- C₁₁H₁₆N₂O₅S (P-1): r²SCAN+rVV10 average Bader volume per C atom 9.3 Å^3, average Bader volume per H atom 5.5 Å^3, average Bader volume per O atom 16.4 Å^3, average Bader volume per N atom 10.0 Å^3, average Bader volume per S atom 17.4 Å^3
- GdAgSn (P6₃mc): r2SCAN meta-GGA atomic volume 24.2 Å³ per atom
- EuIr2B2 (Fddd): r2SCAN meta-GGA average Bader volume per Eu atom 17.9 Å^3, average Bader volume per Ir atom 19.9 Å^3, average Bader volume per B atom 8.6 Å^3
- LaPdCuAu (R3m): r2SCAN meta-GGA DOS at E_F 0.35 per eV per atom
- Cu₂FeSnSe₄ (CFTSe) (I-42m): r2SCAN meta-GGA shear modulus μ 24.5 GPa, E-modulus 65.2 GPa, ν 0.33, ρ 5.58 g/cm3, incompressibility K 64.0 GPa, elastic anisotropy (universal index) 0.95; vs lab value: density 5.59 g/cm³ (tetragonal, X-ray density)
- Ca₂AuSn₂ (C2/m): r2SCAN meta-GGA elastic constant C44 33.7 GPa, elastic constant C55 35.7 GPa, elastic constant C66 27.7 GPa, elastic constant C15 4.7 GPa, elastic constant C25 7.4 GPa, elastic constant C35 1.8 GPa
- Ti₆Fe₅Rh (Cmmm): r2SCAN meta-GGA DOS at E_F 0.44 per eV per atom
- CaBi₂O₅ (Pbca): r²SCAN+SOC band gap E_g including spin-orbit coupling (r2SCAN) 1.05 eV
- Mn2AlB2 (P4/mbm): r2SCAN meta-GGA average Bader charge of Mn 0.07 e, average Bader charge of Al 2.21 e, average Bader charge of B -1.18 e
- Ag₂CO₃ (silver carbonate) (C2/c): r2SCAN meta-GGA n(Ag 4d) per atom summed over filled states 9.9, Ag 4d-band center vs. VBM (occupied states) -2.44 eV, n(C 2p) per atom summed over filled states 1.4, C 2p-band center vs. VBM (occupied states) -7.23 eV, n(O 2p) per atom summed over filled states 4.8, O 2p-band center vs. VBM (occupied states) -4.45 eV
- Sr₃Si₂P₄ (C2/c): r²SCAN+rVV10 shear modulus μ 36.3 GPa, E-modulus 89.0 GPa, ν 0.22, ρ 3.29 g/cm3, incompressibility K 53.6 GPa, elastic anisotropy (universal index) 0.47
- Np2Br3Cl3 (P-6): r²SCAN+rVV10 shifted to the HSE06 gap refractive index in the long-wavelength limit 1.99, high-frequency dielectric constant 3.94, 589 nm refractive index 2.03, zero-frequency electronic birefringence Δn(0) 0.044, Δn at 589 nm 0.049, Abbe number (ν_d) 32
- ordered LaAgGe₀.₅Si₀.₅ (P-6m2): r2SCAN meta-GGA optical absorption per unit volume of a small spherical particle in water between 400 and 700 nm 17 μm²/μm³, optical absorption per unit volume of a small spherical particle in water between 700 and 1350 nm 4.3 μm²/μm³
- C₄H₂Cl₂N₄O₂ (C2/c): r²SCAN+rVV10 shifted to the HSE06 gap refractive index in the long-wavelength limit 1.86, high-frequency dielectric constant 3.44, 589 nm refractive index 1.93, zero-frequency electronic birefringence Δn(0) 0.389, Δn at 589 nm 0.464, Abbe number (ν_d) 14
- EuSbO4 (P21/c): r2SCAN meta-GGA elastic constant C11 222 GPa, elastic constant C12 96.4 GPa, elastic constant C13 86.6 GPa, elastic constant C22 295 GPa, elastic constant C23 109 GPa, elastic constant C33 305 GPa
- Li₂Ba₂ThSe₅ (C2/m): r²SCAN+rVV10 elastic constant C44 25.2 GPa, elastic constant C55 17.2 GPa, elastic constant C66 30.8 GPa, elastic constant C15 2.8 GPa, elastic constant C25 -0.2 GPa, elastic constant C35 5.6 GPa